First-principles data

When Cr2MnO8 (P-3) is calculated with HISS, the calculated bandgap energy is 3.36 eV. When the (010) GeMn2O4 surface (Pbam) (4.6-Å-thick slab) is calculated with rigid-ion Morse (force field) (remark: not the ground state), the surface formation energy is 1.68 J/m^2. We ran DFT (r2SCAN) on Mo5Ta4Ti (P4/mmm) and found that its lattice constant a is 3.209 Å and its cell length c is 15.99 Å. We ran hybrid DFT (HSE06) on the (010) F4MnZn surface (P21/c) (7.2-Å-thick slab) (remark: not the ground state) and found that its maximum atom-resolved spin moment is 4.656 Bohr magnetons. We ran r²SCAN+rVV10 on the (100) orthorhombic CaO3Pb surface (5.9-Å-thick slab) and found that its surface formation energy is 1.23 J/m^2. We ran DFT (PBEsol) on a neutral Fe-on-Pt antisite in MnFe3Co3Pt (P4mm) (32-atom cell) (remark: not the ground state) and found that its N(E) within ~0.4 eV of E_F is 1.356 states/eV per atom, its spin polarisation in the vicinity of the Fermi level is -2.04 %, its cell spin magnetic moment is 61.62 Bohr magnetons and its maximum atom-resolved spin moment is 2.747 Bohr magnetons. We ran DFT (PBEsol) on AgS2Y (P-421m) and found that its single-crystal elastic constant C33 is 95.70 GPa, its single-crystal elastic constant C44 is 32.79 GPa, its Poisson's ratio (Hill) is 0.298, its longitudinal wave velocity of the polycrystalline aggregate is 4.726 km s⁻¹, its transverse elastic wave velocity in the polycrystal is 2.535 km s⁻¹ and its Debye characteristic temperature from elastic data is 305.8 K. We ran N12 on bromine substituting for sulfur (BrS) (next to 1 Cd and 3 Hg) in CdHg3MgS5 (R3m) (1/20 substitution) and found that its calculated widest DOS gap near the Fermi level E_F is 0.450 eV and its calculated ε(lowest unoccupied) − ε(highest occupied) is 0.000 eV.